| formula | case | functional | remark | shortest Si–Co bond [Å] | largest bond length d(Si–Co) [Å] | silicon–hafnium bond distance to the adsorbate [Å] |
|---|---|---|---|---|---|---|
| bare CoSi2(111), ending in a Si-Co-Si trilayer | surface Si atom (bonded to 4 Co, and to Hf of the adsorbate; 1.5 Å below the adsorbate-free surface's top heavy atom) beside intact adsorbed HfCp(NMe2)3, coverage 0.91 per nm² | r2SCAN+rVV10 | partly dissociated, with a bond stretched by over 18% | 2.26 | 2.28 | 3.26 |